DFT results

An oxygen divacancy (VO–VO) in monoclinic zirconia (space group P21/c) (charge -1, spin 1/2, on the O site with 4 Zr at a mean 2.21 Å and the O site with 4 Zr at a mean 2.21 Å, about Ci symmetry, nucleus: Zr with 7 O at 2.05 to 2.28 Å, 4.07 Å from the atom with the most spin, mean of 2 alike) was studied in DD-PBE0 on HSE06 geometries (remark: hardly checked against measurements for such a metal; much of the isotropic part may be the PAW potential's error; the isotropic part is numerically unsure by about 3 MHz; the orbital term is left out, and may be large; the isotropic part lacks core polarization), where its a_iso(⁹¹Zr) equals -2.36 MHz.